DFT results

compound & symmetry & theory & remark & result \\
\hline
C17H14N2O & P-1 & r2SCAN+rVV10 & - & N 2p PDOS per atom integrated over occupied states 3.4; occupied N 2p band center relative to the valence band maximum -4.58 eV \\
InV$_{2}$C & P6$_{3}$/mmc, no. 194 & r2SCAN & - & principal EFG component V$_{zz}$ at the V site 1.30 ×10²¹ V/m²; asymmetry parameter of the electric field gradient at V 0.00; abs(C$_{Q}$) for V 1.64 MHz; max. NQR freq. (V) 0.351 MHz; principal EFG component V$_{zz}$ at the In site -19.8 ×10²¹ V/m²; asymmetry parameter of the electric field gradient at In 0.00 \\
C$_{12}$H$_{12}$Ho$_{2}$N$_{2}$O$_{16}$ & P-1, no. 2 & r2SCAN+rVV10 & - & N 2p PDOS per atom integrated over occupied states 3.1; occupied N 2p band center relative to the valence band maximum -4.55 eV; H 1s PDOS per atom integrated over occupied states 0.5; occupied H 1s band center relative to the valence band maximum -5.37 eV; Ho 5d PDOS per atom integrated over occupied states 1.2; occupied Ho 5d band center relative to the valence band maximum -4.29 eV \\
Al$_{3}$NiCa & Pnma, no. 62 & r2SCAN & - & σ$_{abs}$/V for a small spherical nanoparticle in water at λ = 400–700 nm 14 μm²/μm³; σ$_{abs}$/V for a small spherical nanoparticle in water at λ = 700–1350 nm 6.0 μm²/μm³ \\
La3Fe2B2N3 & I4/mmm & r2SCAN & metallic, and in good metals electrons carry most of the heat & K/G 2.03; P-wave velocity V$_{P}$ 5.81 km s⁻¹; transverse speed of sound 3.17 km s⁻¹; Debye velocity 3.54 km s⁻¹; Θ$_{D}$ 433 K; minimum lattice contribution to the thermal conductivity 1.1 W m⁻¹ K⁻¹ \\
V$_{2}$ZrF$_{8}$ & C2/m, no. 12 & r2SCAN+U & - & computed minimum direct band gap 2.07 eV \\
dreyerite (VBiO$_{4}$) & - & HSE06 & - & computed minimum direct band gap 3.74 eV; computed energy gap including spin-orbit interaction 3.47 eV; computed direct band gap with SOC 3.47 eV \\
Zr2TiPd4P4 & Pm & HSE06 & - & computed band gap 0.00 eV \\
MgMnGa2 & P4/mmm & r2SCAN & - & principal EFG component V$_{zz}$ at the Mg site 0.03 ×10²¹ V/m²; principal EFG component V$_{zz}$ at the Mn site 3.90 ×10²¹ V/m²; asymmetry parameter of the electric field gradient at Mn 0.00; abs(C$_{Q}$) for Mn 31.1 MHz; max. NQR freq. (Mn) 9.34 MHz; principal EFG component V$_{zz}$ at the Ga site -4.64 ×10²¹ V/m² \\
Y3Ni4Ga2 & C2/m & r2SCAN & - & Y 4d PDOS at E$_{F}$ (states/eV/Y atom) 0.60; Ni 3d PDOS at E$_{F}$ (states/eV/Ni atom) 0.47; Ga 4s PDOS at E$_{F}$ (states/eV/Ga atom) 0.031; Ga 4p PDOS at E$_{F}$ (states/eV/Ga atom) 0.46 \\
KBi2Cl8 & Cmmm & r2SCAN+rVV10 & - & bare Drude plasma energy 2.24 eV; smallest eigenvalue of the unscreened plasma frequency tensor 0.04 eV; energy of the lowest plasmon mode 1.73 eV; interband absorption edge 3.45 eV; photon-energy span of the clear window above the plasmon 1.72 eV; solar absorptivity of the opaque material 75 % \\
Al$_{9}$Ag$_{2}$Ca$_{3}$ & Immm, no. 71 & r2SCAN & - & stiffness matrix element C$_{44}$ 58.7 GPa; stiffness matrix element C$_{55}$ 43.3 GPa; stiffness matrix element C$_{66}$ 64.5 GPa \\
Cu$_{3}$P$_{2}$O$_{8}$ & P2$_{1}$/c, no. 14 & r2SCAN+U & - & antiferromagnetic ordering temperature 9.8 K; mean-field critical temperature 25 K; Weiss constant θ -21 K \\
WMgYNaO$_{6}$ & P2$_{1}$, no. 4 & r2SCAN & - & energy above the convex hull 0.0 meV atom⁻¹; cohesive energy E$_{c}$ 6.11 eV atom⁻¹; density 6.05 g/cm^3; formation energy with SOC -2.916 eV atom⁻¹ \\
Ti2NbTe & P4/mmm & r2SCAN & - & mean atomic volume 18.3 Å^3/atom \\
AlPtPdSc & F-43m, no. 216 & r2SCAN & - & color coordinate L* 73; a* value 15; b* coordinate in CIELAB colour space 14; C* value in CIELAB color space 21 \\
Ni3Au2Zn4 & C2/m & r2SCAN & - & average Bader volume of Ni 12.1 Å3; average Bader volume of Au 18.8 Å3; average Bader volume of Zn 11.2 Å3 \\
LaY3Te6 & P21/m & r2SCAN+rVV10 shifted to the HSE06 gap & - & b-axis refractive index at 589 nm 3.44; refractive index at 589 nm nearly normal to the ab plane 3.47; refractive index at 589 nm for light polarized at 8° to a 3.50 \\
TlPuBr6 & R-3 & r2SCAN+rVV10 & - & average Bader volume of Tl 33.5 Å3; average Bader volume of Pu 17.9 Å3; average Bader volume of Br 35.2 Å3 \\
Nb3MoCo2 & Fmm2 & r2SCAN & - & average net Bader charge per Nb atom 0.74 e; average net Bader charge per Mo atom -0.08 e; average net Bader charge per Co atom -1.08 e \\
Bi$_{3}$AuBa & Pmn2$_{1}$, no. 31 & r2SCAN+rVV10 & - & σ$_{abs}$/V for a small spherical nanoparticle in water at λ = 400–700 nm 16 μm²/μm³; σ$_{abs}$/V for a small spherical nanoparticle in water at λ = 700–1350 nm 5.0 μm²/μm³ \\
V8CN2 & C2/m & r2SCAN & - & real part of the dielectric constant at a wavelength of 633 nm 4.1; imaginary relative permittivity (2nk) at 633 nm 26 \\
Zn$_{2}$Pt$_{2}$Ba$_{3}$As$_{4}$ & P-3m1, no. 164 & r2SCAN+rVV10 & - & D(E$_{F}$) with spin-orbit interaction 0.40 per eV per atom \\
TlGaZrCl6 & P-31c & r2SCAN+rVV10 shifted to the HSE06 gap & - & absorption threshold for vertical transitions at α = 1 μm⁻¹ 3.44 eV; computed onset–gap separation (E$_{onset}$ − E$_{gap}$) 0.07 eV; absorption threshold for vertical transitions at α = 10 μm⁻¹ 3.47 eV; direct absorption coefficient at 589 nm 0.00 per μm; limiting efficiency of a 0.5-micrometre-thick solar cell based on the direct absorption spectrum 1.5 % \\